Computed values

Task: estimate the r2SCAN+rVV10 result for a freestanding (001)-oriented tetragonal ZrO2 (P42/nmc) thin film with a thickness of 6 cation layers (H2O adsorbed on both surfaces at 4 per 26 Å² each, indexed to lattice parameters 3.6, 3.6 and 5.2 Å) (remark: not checked against measurements; it may have no barrier to the lower form; some molecules are loosely bound and turn easily; sensitive to the arrangement of H; only metastable; the k-mesh can miss a band edge).
Answer: electron affinity (from the bulk band edge, mean of both faces) 2.95 eV

Q: What does HSE06 on r2SCAN+rVV10 geometries give for a free-standing (100) film of 6 cation layers cut from polar orthorhombic (Pca21) Hf0.5Zr0.5O2 (polar axis c, Hf and Zr in alternate planes, at +1.5% biaxial strain, bare) (remark: not checked against measurements; it may have no barrier to the lower form; only metastable; the k-mesh can miss a band edge)?
A: The electron affinity (from the bulk band edge, polarization's positive face) is 2.97 eV and the electron affinity (from the bulk band edge, polarization's negative face) is 3.14 eV.

Q: What does r2SCAN+rVV10 give for a freestanding HfO2 membrane with (010) faces and 6 cation layers, derived from the antipolar orthorhombic Pbca polymorph (H2O adsorbed on both surfaces at 5 per 50 Å² each, indexed to lattice parameters 10.0, 5.2 and 5.0 Å) (remark: not checked against measurements; some molecules are loosely bound and turn easily; sensitive to the arrangement of H; the k-mesh can miss a band edge)?
A: The electron affinity (from the bulk band edge, mean of both faces) is 1.02 eV.

Task: estimate the r2SCAN+rVV10 result for an unsupported (100) slab of rutile SnO2 (space group P42/mnm) containing 6 cation layers (adsorbate-free) (remark: not checked against measurements; the k-mesh can miss a band edge).
Answer: electron affinity (from the bulk band edge, mean of both faces) 6.58 eV

Task: estimate the HSE06 on r2SCAN+rVV10 geometries result for an unsupported (101) thin film of I41/amd anatase TiO2 with a thickness of 4 metal-atom layers (1:1 replacement of oxygen by NH, 2 per side in a 39 Å² (2×1) cell) (remark: not checked against measurements; sensitive to the arrangement of H; the k-mesh can miss a band edge).
Answer: electron affinity (from the bulk band edge, mean of both faces) 3.46 eV